{"compound": "PtCdLa₂O₆", "space_group": "No. 14", "method": "DFT-r2SCAN", "EFG tensor eigenvalue Vzz for La [×10²¹ V/m²]": -12.4, "EFG asymmetry parameter η at the La site": 0.27, "magnitude of the La quadrupole coupling constant [MHz]": 61.8, "highest nuclear quadrupole resonance frequency of lanthanum [MHz]": 13.1, "EFG tensor eigenvalue Vzz for Cd [×10²¹ V/m²]": -2.44, "EFG asymmetry parameter η at the Cd site": 0.65}